DFT results

According to r2SCAN+rVV10, tetragonal NbP (101) covered by orthorhombic ZrPtGe (001) has a separation work of 3.19 J/m2, a minimum atom–atom distance between film and substrate of 2.33 Å and a Φ(ZrPtGe) − Φ(NbP) of 0.00 eV. According to r2SCAN+rVV10, the Ba (110)/LaAlO3 (11−20) (rhombohedral perovskite structure) interface has an interfacial spacing d of 2.16 Å. According to r2SCAN+rVV10 with dielectric-dependent hybrid r2SCAN band edges, a tetragonal CuGaTe2 (103)/tetragonal AgAlSe2 (103) junction (remark: not checked against measurements) has a VBO (CuGaTe2 − AgAlSe2) of 1.51 eV and a CBO (CuGaTe2 − AgAlSe2) of -0.14 eV. At the r2SCAN+rVV10 level, monoclinic As2Se3 (010) covered by cubic C (110) shows a minimum atom–atom distance between film and substrate of 2.03 Å.